Simulation summary

At the vdW-DF2 level, a (0001) slab of MoV4 (space group R-3m) (17.4 Å film) shows a D(E) averaged from about 0.2 eV below to about 0.2 eV above EF of 1.500 states/eV per atom.
According to optB88-vdW, a (11-20) slab of PtMg4Si2 (space group R-3m) (8.8 Å film) has a D(E) averaged from about 0.2 eV below to about 0.2 eV above EF of 0.432 states/eV per atom.
At the v2-sregTM level, a (001) slab of Nb2Ta9 (space group C2/m) (10.9 Å film) shows a D(E) averaged from about 0.2 eV below to about 0.2 eV above EF of 1.330 states/eV per atom.
At the LDA level, BaCa4Zn (space group P4/mmm) shows a D(E) averaged from about 0.2 eV below to about 0.2 eV above EF of 1.358 states/eV per atom.
At the MS-PBEl level, the (11-20) surface of SrMgNiGa (space group R3m) (8.5 Å film) shows a D(E) averaged from about 0.2 eV below to about 0.2 eV above EF of 0.690 states/eV per atom.
According to PBEsol, a (100) slab of LaCa5N4 (space group C2/m) (7.6 Å film) has a D(E) averaged from about 0.2 eV below to about 0.2 eV above EF of 0.501 states/eV per atom.
According to MS1, WMo2Ge6 (space group Immm) has a D(E) averaged from about 0.2 eV below to about 0.2 eV above EF of 0.195 states/eV per atom.
According to HSE06, hexagonal close-packed Al has a D(E) averaged from about 0.2 eV below to about 0.2 eV above EF of 0.366 states/eV per atom and an average band velocity magnitude at EF of 16.55 10⁵ m/s.
At the OFR2 level, In2AuPd (space group P-3m1) shows a D(E) averaged from about 0.2 eV below to about 0.2 eV above EF of 0.420 states/eV per atom and an average band velocity magnitude at EF of 9.108 10⁵ m/s.
According to r2SCAN, a (001) film of VPt3 (about 9 Å thick ({0001} on the underlying hexagonal axes), with Ni for the outermost Pt) (remark: doubtful) has a D(E) averaged from about 0.2 eV below to about 0.2 eV above EF of 0.889 states/eV per atom, a spin polarisation near the Fermi level of 69.99 % and a maximum local spin moment of 2.006 Bohr magnetons.
At the r2SCAN level, a (100) slab of Ga2AgPt2 (space group P4/mbm) (11.1 Å film) shows a D(E) averaged from about 0.2 eV below to about 0.2 eV above EF of 0.281 states/eV per atom.
At the r2SCAN level, a (100) slab of Hf5N4 (space group I4/m) (14.2 Å film) shows a D(E) averaged from about 0.2 eV below to about 0.2 eV above EF of 0.446 states/eV per atom.
At the HSE12s level, InAu4Ca5 (space group P4/mmm) shows a D(E) averaged from about 0.2 eV below to about 0.2 eV above EF of 0.518 states/eV per atom.
According to PBEsol, Ga3Ti2 (space group P4/m) has a D(E) averaged from about 0.2 eV below to about 0.2 eV above EF of 0.537 states/eV per atom.
At the PBEsol level, a (010) slab of Hf3Sc2YN6 (space group C2/m) (14.4 Å film) shows a D(E) averaged from about 0.2 eV below to about 0.2 eV above EF of 0.313 states/eV per atom.
According to mBEEF, the (010) surface of Nb5Cr (space group Cmmm) (6.7 Å film) (remark: doubtful) has a D(E) averaged from about 0.2 eV below to about 0.2 eV above EF of 1.224 states/eV per atom.
According to r²SCAN-L, a (110) slab of PdMoTa2 (space group P4/mmm) (11.4 Å film) (remark: doubtful) has a D(E) averaged from about 0.2 eV below to about 0.2 eV above EF of 0.746 states/eV per atom.
According to LDA, a (110) film of ZnPdMg3 (about 9 Å thick (on the ordered crystal's own axes), with In for the outermost Mg) has a D(E) averaged from about 0.2 eV below to about 0.2 eV above EF of 0.378 states/eV per atom.
At the PBEsol level, a (11-20) slab of TiHf3As4 (space group P3m1) (5.6 Å film) shows a D(E) averaged from about 0.2 eV below to about 0.2 eV above EF of 0.498 states/eV per atom.
At the LDA level, a (11-20) slab of Sn2Pd4ScY (space group R-3m) (6.9 Å film) shows a D(E) averaged from about 0.2 eV below to about 0.2 eV above EF of 0.453 states/eV per atom.
At the HSE06 level, a (100) film of BaAuNiSn2 (about 9 Å thick (on the ordered crystal's own axes), with Si for the outermost Sn) shows a D(E) averaged from about 0.2 eV below to about 0.2 eV above EF of 0.504 states/eV per atom.
At the HSE06 level, a (101) film of Mg2Y3Sc (about 14 Å thick ({301} on the underlying tetragonal axes)) shows a D(E) averaged from about 0.2 eV below to about 0.2 eV above EF of 0.997 states/eV per atom.
According to PBEsol, a (001) slab of PtIrCa4 (space group C2/c) (10.5 Å film) has a D(E) averaged from about 0.2 eV below to about 0.2 eV above EF of 0.555 states/eV per atom.
According to r²SCAN-L, TlFeSe2 (space group C2/m) (remark: not the ground state; doubtful) has a D(E) averaged from about 0.2 eV below to about 0.2 eV above EF of 0.649 states/eV per atom.